Computed values

With PET-OMat-S (machine-learned potential), we obtain for neutral H at an interstitial site in Hf10PtSb5 (space group C2, no. 5) (32 atoms per supercell, pure elements as reference) a defect formation energy of -0.68 eV.
With HSE06, we obtain for NiAu3 (space group P4/mmm, no. 123) a DOS within ~0.4 eV of EF of 0.418 states/eV per atom.
With r2SCAN, we obtain for neutral N at an interstitial site in Ba2Zn4InGe3 (space group P-4m2, no. 115) (30-atom simulation cell) a largest displacement magnitude among host-lattice atoms of 0.499 Å.
Calculations on a substitutional Sb impurity at the Zn site in wurtzite-derived ZnSiN2 (substituted fraction x = 1/8) with r2SCAN yield a total spin magnetic moment of the cell of 1 μB and a largest atomic spin magnetic moment of 0.188 μB.
Calculations on neutral antisite Ga on the Cr sublattice in CrGaAl2 (space group I4/mmm, no. 139) (32-atom simulation cell) with optB88-vdW yield a DOS within ~0.4 eV of EF of 0.404 states/eV per atom, a spin polarization around the Fermi energy of 4.96 %, a total spin magnetic moment of the cell of 3.005 μB and a largest atomic spin magnetic moment of 2.015 μB.
With r2SCAN, we obtain for a substitutional Zn impurity at the Co site (next to 11 Co and 1 Ga) in Co8Ga (space group I4/mmm, no. 139) (x_Zn = 6.25%) a DOS within ~0.4 eV of EF of 0.741 states/eV per atom, a spin polarization around the Fermi energy of -62.22 %, a total spin magnetic moment of the cell of 25.39 μB and a largest atomic spin magnetic moment of 1.783 μB.
Calculations on Bi substituting for Ta in TaSi4C5 (space group P3m1) (1 in 4) with WC (remark: doubtful: it includes the strain energy of another functional's geometry) yield a ΔE_sub of 3.98 eV.
With PBEsol, we obtain for a substitutional B impurity at the C site (site 2 of 2) in CsCaCO3F (space group P-62m, no. 189) (substituted fraction x = 1/6) a ΔE_sub of -0.07 eV.
With HSE06, we obtain for Fe4Rh5Cu (space group P4/mmm, no. 123) a calculated VBM–CBM gap of 0.00 eV.
With HSE06, we obtain for Bi substituting for S in a sheet of GdSI (1 in 12) (remark: doubtful) an ionization potential of 6.17 eV.
Calculations on the (100) facet of LaIrSn3 (space group I4mm, no. 107) (9.5 Å thick film) with optPBE-vdW yield a calculated VBM–CBM gap of 0.00 eV.
Calculations on a substitutional Ta impurity at the Sn site (next to 4 S and 2 Se) in Nb2Sn3S6Se4 (space group P1, no. 1) (substituted fraction x = 1/6) with r2SCAN-L (remark: doubtful: it includes the strain energy of another functional's geometry) yield a ΔE_sub of -1.59 eV.
Calculations on a substitutional Cu impurity at the Rh site in MgZrRh (space group Pnma, no. 62) (substituted fraction x = 1/8) with HSE06 yield a DOS within ~0.4 eV of EF of 0.483 states/eV per atom.
With PBEsol, we obtain for the (010) facet of TaNbP2 (space group Pc, no. 7) (4.7 Å thick film) a calculated VBM–CBM gap of 0.00 eV.
Calculations on the (110) facet of L21 TiMn2Ge (8.2 Å thick film) with vdW-DF-cx (remark: doubtful: it includes the strain energy of another functional's geometry) yield a surface energy of 2.49 J/m².
Calculations on a substitutional Ni impurity at the Pt site (site 1 of 5) in VPt14Zn (space group P4/mmm, no. 123) (substituted fraction x = 1/28) with HSE06 yield a DOS within ~0.4 eV of EF of 0.685 states/eV per atom, a spin polarization around the Fermi energy of -10.56 %, a total spin magnetic moment of the cell of 0.729 μB and a largest atomic spin magnetic moment of 1.583 μB.